VMnLiO₅ in Pmn2₁ was studied in PBE+U, where its largest spin moment on one atom equals 3.000 μB. Re₃Gd₂Ge₂Si₂ in P2₁/c was studied in PBE+U, where its largest spin moment on one atom equals 6.900 μB.